beta-LaNi5H7 by DFT-r2SCAN -> Drude plasma energy ħΩ_p 2.07 eV, Fermi-surface rms average of vF 2.10 ×10⁵ m/s, bulk resistivity × electron mean free path 25.3 ×10⁻¹⁶ Ω m², lowest free-carrier plasma energy 1.71 eV, maximum plasma frequency 2.22 eV, resistivity–mean free path product along the best axis 22.3 ×10⁻¹⁶ Ω m²
PaSnCl6 (space group R-3) by r²SCAN+rVV10 -> magnitude of ms(Pa) with SOC 0.86 μ_B, total spin magnetic moment with spin-orbit coupling 0.93 μB per formula unit